compound  space group  theory  density of electronic states g(E) within roughly 0.4 eV on either side of the Fermi level [states/eV per atom]
Ca3Ag4Al7  P-1, triclinic  r²SCAN+rVV10  0.355